Computed values

Q: What does MACE-MPA-0 (machine-learned potential) give for Pt$_3$TaMg$_2$ (P4/mmm, #123)?
A: The bulk modulus is 150 GPa.

Task: estimate the PBEsol result for a neutral Hf-on-Mn antisite defect in HfMnMgSe$_4$ (Imma, #74) (cell size N$_{atoms}$ = 28).
Answer: density of states within about 0.4 eV of the Fermi level 0.313 states/eV per atom, spin polarisation near the Fermi level -9.46 %, net spin moment of the cell 4.87 μB and largest spin moment on one atom 4.238 μB

Q: What does HSE06 give for GaIr$_2$Ta (I4/mmm, #139) (remark: doubtful: it includes the strain energy of another functional's geometry)?
A: The formation energy is -0.80 eV/atom.

Task: estimate the HSE06 result for CuBSSe (I212121).
Answer: shear modulus (Hill average) 56.81 GPa, Young's modulus (Hill average) 144.1 GPa, Poisson's ratio (Hill average) 0.268, longitudinal speed of sound in a polycrystal 6.008 km/s, transverse speed of sound in a polycrystal 3.383 km/s and elastic Debye temperature 449.4 K

Q: What does HSE06 give for an InTi$_4$MgN$_2$(11$\bar{2}$0) slab (P$\bar{6}$m2, #187) (6.1 Å thick) (remark: doubtful: it includes the strain energy of another functional's geometry)?
A: The surface energy is 1.90 J/m2.

Q: What does SG4 give for YRuIrSi2 (I-4m2)?
A: The density of states within about 0.4 eV of the Fermi level is 0.353 states/eV per atom.

Task: estimate the rVV10 result for a sheet of Hf2SnSSe5 (Cm) (2 layers).
Answer: electron affinity 5.88 eV

Task: estimate the HSE06 result for a neutral Cd vacancy defect (next to 1 Se and 3 Te) in HgCd$_4$SeTe$_4$ (Cm, #8) (cell size N$_{atoms}$ = 30).
Answer: calculated widest gap near the Fermi level 1.065 eV and calculated gap between filled and empty levels 0.000 eV

Task: estimate the PBEsol result for a Pd$_2$Co$_5$(001) slab (C2/m, #12) (15.1 Å thick).
Answer: work function 4.78 eV

Task: estimate the r2SCAN+D3(BJ)-ATM result for a neutral Al vacancy defect in AlAuS$_2$ (P2/c, #13) (cell size N$_{atoms}$ = 32) (remark: doubtful: the moment doesn't fit the electron count, so bands are partly filled on this k-mesh).
Answer: net spin moment of the cell 1.743 μB and largest spin moment on one atom 0.305 μB

Task: estimate the r2SCAN result for an AlCr$_4$Te$_8$(001) slab (F$\bar{4}$3m, #216) (5.5 Å thick).
Answer: density of states within about 0.2 eV of the Fermi level 0.390 states/eV per atom, spin polarisation near the Fermi level 94.46 % and largest spin moment on one atom 3.309 μB

Task: estimate the HSE06 result for a Zn$_2$Ca$_3$Si$_4$(110) slab (C2/m, #12) (7.7 Å thick).
Answer: work function 3.53 eV